Simulation summary

Q: What does transition-state theory on r2SCAN+rVV10 give for the reaction [C5H7O2]* + HfCpCl3 → Cl* + [C5H7O2]Hf(C5H5)Cl2* (HfCpCl3 = trichloro(cyclopentadienyl)hafnium) at a full inhibitor layer of acetylacetone (enol) (bound by Hacac → C5H7O2* + ½ H2; 2.7 per nm²) on clean W(110) (10 Pa gas pressure, 1.48 nm² cell) (remark: not checked against measurements; from a constrained structure, not a true saddle; the product can fall back, so it assumes a further step that takes 1 s; with estimated vibrations)?
A: The log10(net TOF / s⁻¹) at 150 °C, without competing reactions is -18.3, the log10(net TOF / s⁻¹) at 250 °C, without competing reactions is -15.8 and the log10(net TOF / s⁻¹) at 350 °C, without competing reactions is -15.6.

Q: What does transition-state theory on optB88-vdW//r2SCAN+rVV10 give for the reaction Ru(CO)3(tmm·H)* + H2 → Ru(CO)2(tmm·H)(H2)* + CO on OH-terminated a-SiO2 (4.1 groups/nm²) following O–H* + Ru(tmm)(CO)3(g) → O–Ru(CO)3(tmm·H)* (10 Pa gas pressure, 1.45 nm² cell) (remark: not checked against measurements; a lower path may exist; one patch of a glass that a learned potential made; the ligand could probably leave far faster unaided; the slab has a lower form; with estimated vibrations)?
A: The log10(net TOF / s⁻¹) at 150 °C, without competing reactions is -14.2, the log10(net TOF / s⁻¹) at 250 °C, without competing reactions is -10.8, the log10(net TOF / s⁻¹) at 350 °C, without competing reactions is -8.5 and the log10(net TOF / s⁻¹) at 450 °C, without competing reactions is -6.8.

Task: estimate the transition-state theory on rev-vdW-DF2//r2SCAN+rVV10 result for the reaction [C5H4N]* + Mo(PhEt)2 → [C5H4N]Mo(PhEt)* + PhEt (Mo(PhEt)2 = bis(ethylbenzene)molybdenum) at a full inhibitor layer of pyridine (bound by pyridine → C5H4N* + ½ H2; 4.5 per nm²) on clean TiN(100) surface (10 Pa gas pressure, 1.78 nm² cell) (remark: not checked against measurements; a structure isn't fully relaxed; from a constrained structure, not a true saddle; its electronic state is in doubt; the final products' energy is unknown; with estimated vibrations).
Answer: log10(net TOF / s⁻¹) at 150 °C, without competing reactions -67.8, log10(net TOF / s⁻¹) at 250 °C, without competing reactions -55.2 and log10(net TOF / s⁻¹) at 350 °C, without competing reactions -46.6

Q: What does transition-state theory on rev-vdW-DF2//r2SCAN+rVV10 give for the reaction MoCl5 → MoCl4* + Cl* at a full inhibitor layer of trimethoxy(phenyl)silane (bound by SiPh(OMe)3 → SiC9H13O3* + ½ H2; 1.3 per nm²) on clean Mo(110) (10 Pa gas pressure, 1.54 nm² cell) (remark: not checked against measurements; an upper limit; other bonds change too; with estimated vibrations)?
A: The log10(net TOF / s⁻¹) at 250 °C, without competing reactions is 4.1, the log10(net TOF / s⁻¹) at 400 °C, without competing reactions is 4.1 and the log10(net TOF / s⁻¹) at 550 °C, without competing reactions is 4.0.

Task: estimate the transition-state theory on rev-vdW-DF2//r2SCAN+rVV10 result for the reaction [C5H7O2]* + MoO2Cl2 → Cl* + [C5H7O2]MoO2Cl at a full inhibitor layer of acetylacetone (enol) (bound by Hacac + NH2* → C5H7O2* + NH3; 3.4 per nm²), less one molecule per cell, on non-crystalline Si3N4 with 4.3 surface NH2 and 4.3 surface NH per square nanometer (10 Pa gas pressure, 1.16 nm² cell) (remark: not checked against measurements; its edge-sharing tetrahedra may be unusually reactive; one patch of a glass that a learned potential made; the slab has a lower form; with estimated vibrations).
Answer: log10(net TOF / s⁻¹) at 250 °C, without competing reactions -18.2, log10(net TOF / s⁻¹) at 400 °C, without competing reactions -14.5 and log10(net TOF / s⁻¹) at 550 °C, without competing reactions -12.0

Task: estimate the transition-state theory on optB88-vdW//r2SCAN+rVV10 result for the reaction Ru(tmm)(CO)3 → C7H5O3Ru* + H* (by C-H scission; Ru(tmm)(CO)3 = tricarbonyl(trimethylenemethane)ruthenium) at a full inhibitor layer of methanethiol (bound by MeSH → CH3S* + ½ H2; 6.3 per nm²) on clean Ru(0001) (10 Pa gas pressure, 1.57 nm² cell) (remark: not checked against measurements; an unconfirmed saddle; assumes that the H is carried off; the inhibitors move aside, over an unknown barrier; with estimated vibrations).
Answer: log10(net TOF / s⁻¹) at 150 °C, without competing reactions -23.6, log10(net TOF / s⁻¹) at 250 °C, without competing reactions -19.4 and log10(net TOF / s⁻¹) at 350 °C, without competing reactions -16.4

Q: What does transition-state theory on rev-vdW-DF2//r2SCAN+rVV10 give for the reaction MoCl5 → MoCl4* + Cl* at a full inhibitor layer of 1,2,4-triazole (bound by triazole + OH* → C2H2N3* + H2O; 2.7 per nm²) on amorphous Al2O3 surface with an OH density of 7.2 nm⁻² (10 Pa gas pressure, 1.11 nm² cell) (remark: not checked against measurements; from a constrained structure, not a true saddle; one patch of a glass that a learned potential made; the product can fall back, so it assumes a further step that takes 1 s; the slab has a lower form; the top may be a constrained point on the way into the layer; with estimated vibrations)?
A: The log10(net TOF / s⁻¹) at 250 °C, without competing reactions is -2.2, the log10(net TOF / s⁻¹) at 400 °C, without competing reactions is -4.0 and the log10(net TOF / s⁻¹) at 550 °C, without competing reactions is -5.7.

Task: estimate the transition-state theory on ωB97M-V//r2SCAN+rVV10 result for the reaction O-H* + HfCp(NMe2)3 → O-Hf(C5H5)(NMe2)2* + HNMe2 (HfCp(NMe2)3 = (cyclopentadienyl)tris(dimethylamido)hafnium) at a full inhibitor layer of iodoethane (bound by EtI → C2H5* + I*; 1.7 per nm²), less one molecule per cell, on amorphous HfO2 surface with an OH density of 6.7 nm⁻² (10 Pa gas pressure, 1.19 nm² cell) (remark: not checked against measurements; one patch of a glass that a learned potential made; with estimated vibrations).
Answer: log10(net TOF / s⁻¹) at 150 °C, without competing reactions 4.1, log10(net TOF / s⁻¹) at 250 °C, without competing reactions 4.0 and log10(net TOF / s⁻¹) at 350 °C, without competing reactions 3.4